Simulation summary

1. Cu2Ni7O9 (I4/mmm): DFT-r2SCAN largest atom-resolved magnetic moment 1.57 μB, spontaneous magnetization 0.00 T
2. Ba2Co2O5 (P4/mmm): DFT-r2SCAN largest atom-resolved magnetic moment 2.60 μB, spontaneous magnetization 0.00 T, magnitude of the spin polarization at the Fermi level 0.0 %